Crystal  Case  Theory  Remark  Result
amorphous In2O3  Ni on In's site  HSE06  this method missed its lab check; a learned potential made the glass; only 2 of 6 sites gave a value  standard deviation over sites of the vertical charge transition level above the VBM, charge 0 to +1 0.14 eV
Al₂₀La₂₀O₆₀ glass  Au in an interstitial position (Auᵢ)  HSE06  this method missed its lab check; a learned potential made the glass; only 3 of 6 sites gave a value  standard deviation over sites of the vertical charge transition level above the VBM, charge +3 to +2 0.85 eV